DFT results

Q: What does DFT (PBEsol) give for trigonal HgZn₃S₃Te in P3m1, No. 156?
A: The minimum optical phonon frequency ω_min at the Γ point (imaginary modes negative) is 29.61 1/cm.